tetragonal BST50 (BaSrTi₂O₆) [P4/mmm, tetragonal]
functional: SevenNet-0 (machine-learned potential)
formation enthalpy: -3.15 eV atom⁻¹

CaCl2-type vanadium dioxide [Pnnm, orthorhombic]
functional: r2SCAN
remark: doubtful: it includes the strain energy of another functional's geometry
formation enthalpy: -2.66 eV atom⁻¹
lab value: V2O4 (monoclinic distorted rutile, P21/c): formation enthalpy -341.2 kcal/mol (298.15 K)

tetragonal HfZr₂TiO₈ [I4̄, tetragonal]
functional: PBE
remark: doubtful: it includes the strain energy of another functional's geometry
formation enthalpy: -3.34 eV atom⁻¹

tetragonal Cu₂NI [I4̄m2, tetragonal]
functional: PET-MAD-S 1.6 (machine-learned potential)
formation enthalpy: 0.34 eV atom⁻¹

monoclinic NaCrWS₄ [P2/m, monoclinic]
functional: PBE
formation enthalpy: -0.72 eV atom⁻¹

tetragonal CdHgTe₂ [P4̄m2, tetragonal]
functional: PBE
formation enthalpy: -0.31 eV atom⁻¹

vacancy-ordered double perovskite Rb₂SeBr₆
functional: PET-MAD-S 1.6 (machine-learned potential)
formation enthalpy: -1.18 eV atom⁻¹

orthorhombic WMoO₆ [Pmm2, orthorhombic]
functional: PBE
formation enthalpy: -2.03 eV atom⁻¹

hexagonal MgCo₆Ge₆ [P6/mmm, hexagonal]
functional: MACE-MPA-0 (machine-learned potential)
formation enthalpy: -0.22 eV atom⁻¹

orthorhombic Ag₆AlSb [Pmm2, orthorhombic]
functional: PET-OMAD-S (machine-learned potential)
formation enthalpy: -0.01 eV atom⁻¹

orthorhombic Mg₄CdO₅ [Immm, orthorhombic]
functional: PBEsol
formation enthalpy: -2.42 eV atom⁻¹

Co3Cu3Sn2 [R-3m]
functional: PBE
formation enthalpy: 0.13 eV atom⁻¹

rhombohedral WAg [R3̄m, rhombohedral]
functional: SCAN
remark: doubtful: it includes the strain energy of another functional's geometry
formation enthalpy: 0.68 eV atom⁻¹

LaTiSc2O6 [I-42m]
functional: MACE-MPA-0 (machine-learned potential)
formation enthalpy: -3.24 eV atom⁻¹

tetragonal HfZrTiN₃ [I4mm, tetragonal]
functional: PBE
remark: doubtful: it includes the strain energy of another functional's geometry
formation enthalpy: -1.71 eV atom⁻¹

tetragonal PbSiO₄ [I4₁md, tetragonal]
functional: r2SCAN
remark: doubtful: it includes the strain energy of another functional's geometry
formation enthalpy: -1.76 eV atom⁻¹

Pb2Au3Sb3O8 [R32]
functional: TPSS
remark: doubtful: it includes the strain energy of another functional's geometry
formation enthalpy: -0.57 eV atom⁻¹

Fe5Pd [P-3m1]
functional: PBEsol
remark: not the ground state
formation enthalpy: 0.22 eV atom⁻¹

orthorhombic CsB₂C₆ [Amm2, orthorhombic]
functional: PET-OMat-S (machine-learned potential)
formation enthalpy: -0.09 eV atom⁻¹

hexagonal Hf₄AlC₃ [P6₃/mmc, hexagonal]
functional: PBE
formation enthalpy: -0.88 eV atom⁻¹

tetragonal Ba₂NbZrO₆ [P4/mmm, tetragonal]
functional: LAK
remark: doubtful: it includes the strain energy of another functional's geometry
formation enthalpy: -3.37 eV atom⁻¹

orthorhombic In₃GaP₃As [Pmm2, orthorhombic]
functional: PET-MAD-S 1.6 (machine-learned potential)
formation enthalpy: -0.39 eV atom⁻¹

orthorhombic MnNF [Pmn2₁, orthorhombic]
functional: PBEsol
formation enthalpy: -1.01 eV atom⁻¹

tetragonal Ga₄AlN₅ [I4̄m2, tetragonal]
functional: PBE
formation enthalpy: -0.62 eV atom⁻¹